Simulation summary

Calculations on ZrMoHfCN₂ [Cmcm] (pressure: 16 GPa) with TM yield a computed VBM–CBM gap of 0.00 eV. Calculations on NiAsS₄ [C2/m] with r²SCAN+rVV10 yield a ρ of 3.955 g/cm3, a mean nearest-neighbour distance of 2.292 Å, an a of 11.61 Å, a lattice constant b of 3.354 Å, a c-axis lattice parameter of 5.724 Å and a β (conventional cell) of 99.47 degrees. Calculations on Sc₂O₃ [C2/m] (with the lattice vectors of Ga₂O₃) with r²SCAN (remark: doubtful: a control may not isolate what it is meant to, or may not be quite as described) yield a static εr of 13.8. Experimentally, unstrained Sc2O3 (phase not stated) has a static permittivity of 14 (single crystal, 298 K, 50 Hz to 50 kHz). Calculations on InNi₂PdSb [P3m1] with HISS yield a density of electronic states g(E) within roughly 0.2 eV on either side of the Fermi level of 0.351 states/eV per atom.